{"formula": "monoclinic TaSn₃Se₅Te₃", "sg": "Pm", "xc": "PBE+D3(BJ)", "density [g/cm³]": 6.735, "mean distance to the nearest neighbour [Å]": 2.704, "lattice constant a [Å]": 7.147, "lattice constant b [Å]": 3.742, "lattice constant c [Å]": 12.15, "β of the conventional cell [°]": 93.80}
{"formula": "MnCoPdNi", "sg": "Pmm2", "case": "+2.25% biaxial strain in the (100) plane", "xc": "GGA-PBEsol", "volume [Å³ per atom]": 13}
{"formula": "orthorhombic Ag₃Cu₄Al₅", "sg": "Cmm2", "xc": "SevenNet-0 (machine-learned potential)", "formation energy [eV per atom]": -0.1}
{"formula": "rhombohedral Zn₂HfSnO₆", "sg": "R3", "xc": "HSE06@PBE", "calculated band gap [eV]": 4.6}
{"formula": "orthorhombic MoNiSiGe", "sg": "Pmm2", "xc": "PET-OMat-S (machine-learned potential)", "lowest optical phonon at the zone centre (negative if imaginary) [cm⁻¹]": 31.42}
{"formula": "PtNiCuAl3", "sg": "P3m1", "xc": "GGA-PBE", "density of states within about 0.2 eV of the Fermi level [states/eV per atom]": 0.252}
{"formula": "Au2CuSn3", "sg": "P-3m1", "case": "-0.75% uniaxial strain along [0001]", "xc": "PET-OMat-S (machine-learned potential)", "volume [Å³ per atom]": 22}
{"formula": "tetragonal ScInN₂", "sg": "P4/mmm", "case": "at a pressure of 4.5 GPa", "xc": "GW (G0W0@LDA)", "calculated smallest direct gap [eV]": 1.602}
{"formula": "orthorhombic SrCuOS", "sg": "Pmmm", "xc": "revPBE", "volume [Å³ per atom]": 19}
{"formula": "cubic Ba₂TiSnO₆", "sg": "Fm-3m", "xc": "GGA-PBEsol", "lattice constant a [Å]": 8.103, "density [g/cm³]": 6.707, "mean distance to the nearest neighbour [Å]": 2.164}
{"formula": "tetragonal PbHfO₂S", "sg": "P4/mmm", "case": "at a pressure of 9 GPa", "xc": "PET-OMat-S (machine-learned potential)", "volume [Å³ per atom]": 16}
{"formula": "tetragonal Hf₂Si₂PI", "sg": "P4mm", "xc": "GGA-PBE", "formation energy [eV per atom]": -0.6}